Calculated properties

Formula	Symmetry	System	Theory	Remark	Result
Sc<sub>5</sub>LaO<sub>9</sub>	Cm, monoclinic	-0.8% [010] uniaxial strain	DFT (r2SCAN)	-	static dielectric constant 22.5
ScVO4	Cmcm	-	DFT (LDA)	doubtful: it includes the strain energy of another functional's geometry	formation energy -3.19 eV/atom
CuRh<sub>2</sub>Mg<sub>3</sub>	Cmmm, orthorhombic	-	HSEsol	-	density of states within about 0.2 eV of the Fermi level 0.171 states/eV per atom; shear modulus (Hill average) 61.06 GPa; Young's modulus (Hill average) 155.3 GPa; Poisson's ratio (Hill average) 0.272; longitudinal speed of sound in a polycrystal 5.459 km/s; transverse speed of sound in a polycrystal 3.054 km/s
Sr<sub>2</sub>SiSe<sub>5</sub>	Cm, monoclinic	-	DFT (LDA)	-	formation energy -1.13 eV/atom
L10 PtV	-	+4.5% (100) biaxial strain	PBEsol+DMFT	-	largest lasting moment of a d shell in the paramagnet 0.503 μB; largest instantaneous moment of a d shell 2.012 μB; mass enhancement of the quasiparticles 1.511
OsLuSi<sub>3</sub>	I4mm, tetragonal	using the LaOsSi<sub>3</sub> cell parameters	optPBE-vdW	-	density of states within about 0.2 eV of the Fermi level 0.374 states/eV per atom
FeGaCu<sub>2</sub>Te<sub>4</sub>	I-4, tetragonal	-	MACE-MPA-0 (machine-learned potential)	-	formation energy -0.15 eV/atom
ordered Zr<sub>1.5</sub>Hf<sub>0.5</sub>Cu	P4/mmm, tetragonal	-	DFT (r2SCAN)	-	resistivity times mean free path, ρλ (along c) 22.02 10⁻¹⁶ Ω m²
RhMoZrHf	P4mm, tetragonal	at p = 9 GPa	r²SCAN+SOC	-	volume 17.0 Å³/atom
ordered Sn<sub>0.125</sub>Si<sub>0.875</sub>	I-42m, tetragonal	-1% (001) biaxial strain	DFT (r2SCAN)	-	strain normal to the (001) plane 0.759 %
AgMgCsSe<sub>2</sub>	Cmme, orthorhombic	using the CsMgAgS<sub>2</sub> cell parameters	HSEsol	-	calculated band gap 2.90 eV
YCu4Ag	F-43m	-	hybrid DFT (HSE06)	-	formation energy -0.23 eV/atom
BaCN<sub>2</sub> (barium cyanamide)	R-3m, rhombohedral	+0.5% (0001) biaxial strain	G0W0+BSE	-	binding energy of the lowest direct exciton 1.343 eV; energy of the lowest bright exciton 4.962 eV; refractive index at 589 nm with excitons 1.873
Pd3Au	I4/mmm	-1.5% biaxial strain in the (100) plane	hybrid DFT (HSE06)	-	calculated band gap 0.00 eV
Ag3Ga	P-6m2	-	rSCAN	-	density of states within about 0.2 eV of the Fermi level 0.245 states/eV per atom; mean Fermi velocity 10.70 10⁵ m/s
Cu<sub>4</sub>RhTa	F-43m, cubic	-	TM	-	formation energy -0.14 eV/atom